Computed values

When the transition structure for formation of Rh(CH2CHCH2)2Cl and BCl2CH2CHCH2 via gas-phase ligand exchange of Rh(CH2CHCH2)3 with BCl3 (singlet path, step 1 of 2) is calculated with ωB97X-D3(BJ), the unsigned imaginary frequency ν_i is 158 cm⁻¹ and the Hirshfeld fragment charge (first reactant) is 0.57 e. When the transition state of the gas-phase protolysis Ru(C2H5)Cp(CO)2 + CH3CH(CH3)OH → Ru(CH3CH(CH3)O)Cp(CO)2 + C2H6 (singlet path) is calculated with ωB97X-D3(BJ), the unsigned imaginary frequency ν_i is 997 cm⁻¹, the Ru···H separation in the additional bonding contact between the reactants is 1.85 Å, the MBO of the extra Ru–H bond between the two reactants is 0.17 and the Hirshfeld fragment charge (first reactant) is 0.20 e. When the transition state of the gas-phase reaction MoOCl4 + Si(OOH)(OSiH3)3 → Mo(OOSi(OSiH3)3)(OH)Cl4 (singlet path; second reactant: a molecular model of a hydroperoxide; surface modeled: silica) is calculated with ωB97X-D3(BJ) (remark: another of the model's groups binds in the highest saddle, which may lie too low), the unsigned imaginary frequency ν_i is 1443 cm⁻¹, the Mo···O separation in the additional bonding contact between the reactants is 2.18 Å, the MBO of the extra Mo–O bond between the two reactants is 0.36 and the Hirshfeld fragment charge (first reactant) is -0.06 e. When the transition state of the gas-phase reaction Si(CH3)2(N(CH3)2)2 + Si(OH)(CH3)(OSiH3)2 → Si(CH3)(OSiH3)2(OSi(CH3)2(N(CH3)2)) + HN(CH3)2 (singlet path; second reactant: a molecular model of a silanol beside a methyl; surface modeled: a low-k organosilicate) is calculated with ωB97X-D3(BJ), the unsigned imaginary frequency ν_i is 96 cm⁻¹ and the Hirshfeld fragment charge (first reactant) is 0.37 e. We ran ωB97X-D3(BJ) on the transition state of the gas-phase oxidative addition Ni(PF3)3 + SiH4 → NiH(SiH3)(PF3)3 (triplet path) and found that its unsigned imaginary frequency ν_i is 186 cm⁻¹, its Hirshfeld fragment charge (first reactant) is 0.16 e and its α minus β electron population on the first reactant's atoms is 1.59. We ran ωB97X-D3(BJ) on the transition structure for formation of MoO2(C2H5)Br and Zn(C2H5)Br via gas-phase ligand exchange of MoO2Br2 with Zn(C2H5)2 (singlet path) and found that its unsigned imaginary frequency ν_i is 100 cm⁻¹ and its Hirshfeld fragment charge (first reactant) is 0.00 e. We ran ωB97X-D3(BJ) on the transition structure for formation of MoHBr3 and AlH2Br via gas-phase ligand exchange of MoBr4 with AlH3 (triplet path) and found that its unsigned imaginary frequency ν_i is 34 cm⁻¹, its Mo···Al separation in the additional bonding contact between the reactants is 2.99 Å, its MBO of the extra Mo–Al bond between the two reactants is 0.21, its Br···Al separation in the additional bonding contact between the reactants is 2.50 Å, its MBO of the extra Br–Al bond between the two reactants is 0.54 and its Hirshfeld fragment charge (first reactant) is 0.10 e. When the transition structure for formation of W(C2H5)F5 and Al(C2H5)2F via gas-phase ligand exchange of WF6 with Al(C2H5)3 (singlet path) is calculated with ωB97X-D3(BJ), the unsigned imaginary frequency ν_i is 130 cm⁻¹ and the Hirshfeld fragment charge (first reactant) is 0.20 e. We ran ωB97X-D3(BJ) on the transition state of the gas-phase ligand exchange Rh(hfac)(CO)2 + AlH3 → RhH(CO)2 + AlH2(hfac) (singlet path, step 2 of 2; hfac: hexafluoroacetylacetonate) and found that its unsigned imaginary frequency ν_i is 76 cm⁻¹, its Rh···Al separation in the additional bonding contact between the reactants is 2.78 Å, its MBO of the extra Rh–Al bond between the two reactants is 0.28 and its Hirshfeld fragment charge (first reactant) is 0.10 e. When the transition state of the gas-phase reaction Hf(MeCp)2(CH3)2 + Si(OH)(NH2)3 → Hf(OSi(NH2)3)(MeCp)(CH3)2 + MeCpH (singlet path; second reactant: a molecular model of a silanol on nitride; surface modeled: silicon nitride; MeCpH: 1-methylcyclopentadiene) is calculated with ωB97X-D3(BJ), the unsigned imaginary frequency ν_i is 1305 cm⁻¹ and the Hirshfeld fragment charge (first reactant) is -0.02 e. We ran ωB97X-D3(BJ) on the transition state for protolytic elimination of HF from IrF6 + CH3CH(CH3)OH to form Ir(CH3CH(CH3)O)F5 in the gas phase (quartet path) and found that its unsigned imaginary frequency ν_i is 148 cm⁻¹, its Hirshfeld fragment charge (first reactant) is -0.38 e and its α minus β electron population on the first reactant's atoms is 1.98. We ran ωB97X-D3(BJ) on the transition state of the gas-phase ligand exchange Cu(hfac)(vtms) + AlH3 → CuH(vtms) + AlH2(hfac) (singlet path, step 2 of 2; hfac: hexafluoroacetylacetonate, vtms: vinyltrimethylsilane, SiC5H12) and found that its unsigned imaginary frequency ν_i is 101 cm⁻¹, its Cu···Al separation in the additional bonding contact between the reactants is 2.37 Å, its MBO of the extra Cu–Al bond between the two reactants is 0.45, its Cu···H separation in the additional bonding contact between the reactants is 1.71 Å, its MBO of the extra Cu–H bond between the two reactants is 0.35 and its Hirshfeld fragment charge (first reactant) is 0.17 e. When the transition state of the gas-phase ligand exchange In(CH3)3 + SiH2Cl2 → InH(CH3)2 + SiHCl2CH3 (singlet path) is calculated with ωB97X-D3(BJ), the unsigned imaginary frequency ν_i is 48 cm⁻¹, the In···Si separation in the additional bonding contact between the reactants is 2.88 Å, the MBO of the extra In–Si bond between the two reactants is 0.24 and the Hirshfeld fragment charge (first reactant) is 0.30 e. We ran ωB97X-D3(BJ) on the transition state of the gas-phase protolysis Ru(EtCp)(dmpd) + CH3OH → Ru(CH3O)(dmpd) + EtCpH (singlet path; EtCpH: 1-ethylcyclopentadiene, dmpd: 2,4-dimethylpentadienyl) and found that its unsigned imaginary frequency ν_i is 1148 cm⁻¹ and its Hirshfeld fragment charge (first reactant) is 0.10 e. We ran ωB97X-D3(BJ) on the transition state of the gas-phase oxidative addition Pt(CH3)2(cod) + SiH2Cl2 → PtH(SiHCl2)(CH3)2(cod) (singlet path; cod: 1,5-cyclooctadiene) and found that its unsigned imaginary frequency ν_i is 94 cm⁻¹ and its Hirshfeld fragment charge (first reactant) is 0.13 e. When the transition state of the gas-phase silylation Hf(CH3O)4 + Si2H6 → Hf(CH3O)3(SiH3) + SiH3OCH3 (singlet path) is calculated with ωB97X-D3(BJ), the unsigned imaginary frequency ν_i is 172 cm⁻¹, the Hf···Si separation in the additional bonding contact between the reactants is 2.86 Å, the MBO of the extra Hf–Si bond between the two reactants is 0.23 and the Hirshfeld fragment charge (first reactant) is 0.06 e. When the transition state of the gas-phase ligand exchange BBr3 + Si2H6 → BHBr2 + SiH3SiH2Br (singlet path) is calculated with ωB97X-D3(BJ), the unsigned imaginary frequency ν_i is 187 cm⁻¹, the B···Si separation in the additional bonding contact between the reactants is 2.53 Å, the MBO of the extra B–Si bond between the two reactants is 0.17 and the Hirshfeld fragment charge (first reactant) is -0.14 e. We ran ωB97X-D3(BJ) on the transition state for the gas-phase abstraction reaction Ga(CH3)3 + CH3 → Ga(CH2)(CH3)2 + CH4 (doublet path) and found that its unsigned imaginary frequency ν_i is 1721 cm⁻¹, its Hirshfeld fragment charge (first reactant) is 0.00 e and its α minus β electron population on the first reactant's atoms is 0.47. When the transition state of the gas-phase reaction Hf(N(CH3)2)4 + Si(NH2)4 → Hf(NHSi(NH2)3)(N(CH3)2)3 + HN(CH3)2 (singlet path; second reactant: a molecular model of an amino group; surface modeled: silicon nitride) is calculated with ωB97X-D3(BJ) (remark: another of the model's groups binds in the highest saddle, which may lie too low), the unsigned imaginary frequency ν_i is 1085 cm⁻¹, the Hf···N separation in the additional bonding contact between the reactants is 2.43 Å, the MBO of the extra Hf–N bond between the two reactants is 0.39 and the Hirshfeld fragment charge (first reactant) is -0.15 e. We ran ωB97X-D3(BJ) on the transition structure for the gas-phase addition of CH3CH2SH to the OSiH2OSiH2 ring to form CH3CH2SSiH2OSiH2OH (singlet path; second reactant: a molecular model of a siloxane ring of two Si; surface modeled: silica) and found that its unsigned imaginary frequency ν_i is 907 cm⁻¹ and its Hirshfeld fragment charge (first reactant) is 0.04 e. When the transition state of the gas-phase oxygen transfer Ir(MeCp) + N2O → IrO(MeCp) + N2 (triplet path) is calculated with ωB97X-D3(BJ), the unsigned imaginary frequency ν_i is 500 cm⁻¹, the Ir–N bond length for the shorter additional bond between the two reactants is 2.17 Å, the Mayer bond order of the shorter additional Ir-N bond between the two reactants is 0.49, the Ir–N bond length for the longer additional bond between the two reactants is 2.49 Å, the MBO(Ir–N) for the longer additional inter-reactant bond is 0.13 and the Hirshfeld fragment charge (first reactant) is 0.28 e. We ran ωB97X-D3(BJ) on the saddle point of the gas-phase Si(OCH3)3(CH2CH2CH3) + Si(O)(OSiH3)3 → Si(OCH3)3(CH2CH2CH2) + Si(OH)(OSiH3)3 reaction (doublet path; second reactant: a molecular model of a non-bridging oxygen, which is an Si-O radical; surface modeled: silica) and found that its unsigned imaginary frequency ν_i is 232 cm⁻¹, its Hirshfeld fragment charge (first reactant) is 0.15 e and its α minus β electron population on the first reactant's atoms is 0.26. We ran ωB97X-D3(BJ) on the transition state of the gas-phase reaction Ru(EtCp)(dmpd) + Si(NH2)4 → Ru(NHSi(NH2)3)(EtCp) + Hdmpd (singlet path; second reactant: a molecular model of an amino group; surface modeled: silicon nitride; Hdmpd: 2,4-dimethyl-1,3-pentadiene, dmpd: 2,4-dimethylpentadienyl) and found that its unsigned imaginary frequency ν_i is 1351 cm⁻¹ and its Hirshfeld fragment charge (first reactant) is 0.09 e. We ran ωB97X-D3(BJ) on the transition structure for formation of TiHBr3 and SiHBrCl2 via gas-phase ligand exchange of TiBr4 with SiH2Cl2 (singlet path) and found that its unsigned imaginary frequency ν_i is 42 cm⁻¹, its Ti···Si separation in the additional bonding contact between the reactants is 3.07 Å, its MBO of the extra Ti–Si bond between the two reactants is 0.22 and its Hirshfeld fragment charge (first reactant) is 0.07 e.